Calculated properties

Compound; Space group; Method; Result
Fe(NH3)2C2O4; C2/c; r2SCAN+U+rVV10; "Vzz at the Fe nucleus 19.6 ×10²¹ V/m²; EFG asymmetry parameter η at the Fe site 0.30; Vzz at the C nucleus 3.62 ×10²¹ V/m²; EFG asymmetry parameter η at the C site 0.28; Vzz at the N nucleus -5.69 ×10²¹ V/m²; EFG asymmetry parameter η at the N site 0.10"
CsBaErO3; Cmcm; r2SCAN shifted to the HSE06 gap; "refractive index for 589 nm light polarised parallel to the a-axis 1.87; b-axis refractive index at 589 nm 1.91; nc(589 nm) 1.87"
BaYAgS3; P21/m; r2SCAN+rVV10 shifted to the HSE06 gap; "long-wavelength refractive index 2.38; optical permittivity ε_opt 5.65; index of refraction at 589 nm 2.52; zero-frequency electronic birefringence Δn(0) 0.034; birefringence at 589 nm 0.042; photon energy at which the direct absorption coefficient reaches 1 μm⁻¹ 2.56 eV"
CoSbTe; P2/m; DFT-r2SCAN; "Co 3d PDOS at EF (states/eV/Co atom) 0.28; Sb 5s PDOS at EF (states/eV/Sb atom) 0.014; Sb 5p PDOS at EF (states/eV/Sb atom) 0.17; Te 5s PDOS at EF (states/eV/Te atom) 0.023; Te 5p PDOS at EF (states/eV/Te atom) 0.15"
SrAl2SiS6; C2/c; r2SCAN+rVV10; elastic modulus c46 4.7 GPa
Mg3Au8; C2/m; DFT-r2SCAN; "plasma energy ħω_p 6.69 eV; root-mean-square Fermi velocity 10.6 ×10⁵ m/s; interconnect figure of merit ρλ 12.3 ×10⁻¹⁶ Ω m²; minimum unscreened plasma frequency 5.90 eV; largest intraband plasma frequency 7.77 eV; best-axis ρλ 9.39 ×10⁻¹⁶ Ω m²"
LiHgPO4; I-4; r2SCAN shifted to the HSE06 gap; "photon energy at which the direct absorption coefficient reaches 1 μm⁻¹ 4.50 eV; calculated absorption edge offset above Eg 0.81 eV; photon energy at which the direct absorption coefficient reaches 10 μm⁻¹ 5.00 eV; 589 nm absorption coefficient due to k-conserving transitions 0.00 per μm; photovoltaic efficiency limit of a 0.5 μm film from direct optical transitions 0.0 %"
RbScGeS4; P21/m; r2SCAN+rVV10; "convex hull distance ΔE_hull 39 meV per atom; atomization energy per atom 4.40 eV per atom; ρ 3.19 g cm⁻³"